SiO2/4H-SiC (polar faces), C atom (bonded to 3 Si at 1.84 Å; 0.0 Å from the defect's centre; 0.9 Å into the 4H-SiC from the interface at the C face (000-1) of 4H-SiC) at a C dangling bond (backed by three Si) (charge 0; spin moment 1 μB; 0.9 Å into the 4H-SiC from the interface at the C face (000-1) of 4H-SiC) in a stack | HSE06 (remark: one small model of the interface) | C IAO charge (ground state) -0.82 e